## Zr4HfO10 [Immm]
DFT-r2SCAN results
formation enthalpy: -3.7 eV atom⁻¹